First-principles data

Task: estimate the PBEsol result for Cu2AlGaTe4 [I-4].
Answer: bulk modulus 57 GPa

Q: What does HISS give for SrPd$_{2}$Pt$_{2}$Ag [Imm2, No. 44]?
A: The bulk modulus is 121 GPa.

Task: estimate the r2SCAN result for CuGeBi [P3m1].
Answer: bulk modulus 39 GPa

Task: estimate the PBEsol result for antiperovskite Sc$_{3}$BIn [Pm$\bar{3}$m, No. 221].
Answer: bulk modulus 83 GPa

Task: estimate the PBEsol result for InAl$_{4}$As$_{4}$Bi [R3m, No. 160].
Answer: bulk modulus 60 GPa

Q: What does SevenNet-l3i5 (machine-learned potential) give for Ti$_{2}$RhPtAl$_{2}$ [P$\bar{6}$m2, No. 187]?
A: The bulk modulus is 178 GPa.

Task: estimate the Stillinger-Weber (force field) result for Cd2Zn2STe2Se [Pm].
Answer: bulk modulus 62 GPa

Q: What does PBEsol give for ordered Ta$_{1.5}$Nb$_{0.5}$W [P4/mmm, No. 123]?
A: The bulk modulus is 233 GPa.

Q: What does PET-OMAD-S (machine-learned potential) give for ordered Mg$_{0.5}$Cd$_{2.5}$Zn$_{2}$Sn [I4/mmm, No. 139]?
A: The bulk modulus is 61 GPa.

Task: estimate the PBEsol result for ScRhIn$_{5}$ [P4/mmm, No. 123].
Answer: bulk modulus 84 GPa

Q: What does PBEsol give for In$_{4}$PAsN$_{2}$ [P$\bar{4}$2m, No. 111]?
A: The bulk modulus is 87 GPa.

Q: What does PBEsol give for Y2In3Al3 [Pmmm]?
A: The bulk modulus is 70 GPa.

Q: What does PBE0+SOC give for Cs$_{2}$CaH$_{2}$F$_{2}$ [I4/mmm, No. 139]?
A: The bulk modulus is 23 GPa.

Task: estimate the PBEsol result for Nb$_{3}$C$_{2}$ [R3m, No. 160].
Answer: bulk modulus 247 GPa

Task: estimate the Stillinger-Weber (force field) result for ordered Cd$_{0.5}$Hg$_{0.5}$Se$_{0.25}$S$_{0.75}$ [C2, No. 5].
Answer: bulk modulus 61 GPa

Q: What does PBEsol give for Cs$_{2}$Pb$_{2}$O$_{3}$ [R$\bar{3}$m, No. 166]?
A: The bulk modulus is 22 GPa.

Q: What does PBEsol give for K$_{2}$CaSnS$_{4}$ [P2/m, No. 10]?
A: The bulk modulus is 41 GPa.

Q: What does PET-OMat-S (machine-learned potential) give for Be2STe [I-42d]?
A: The bulk modulus is 69 GPa.

Task: estimate the HSE06 result for CuSnBi [P63mc].
Answer: bulk modulus 42 GPa

Q: What does SevenNet-0 (machine-learned potential) give for Hf$_{4}$ZnGaC$_{2}$ [P$\bar{6}$m2, No. 187]?
A: The bulk modulus is 119 GPa.

Q: What does PBEsol give for MgCd2ZnO4 [P3m1]?
A: The bulk modulus is 112 GPa.

Task: estimate the MACE-MPA-0 (machine-learned potential) result for ScAl2In3Se6 [Cm].
Answer: bulk modulus 38 GPa

Task: estimate the PBEsol result for Ni$_{2}$In$_{2}$Ge [P$\bar{3}$m1, No. 164].
Answer: bulk modulus 117 GPa

Task: estimate the PET-MAD-S 1.6 (machine-learned potential) result for V3AlC2 [P63/mmc].
Answer: bulk modulus 180 GPa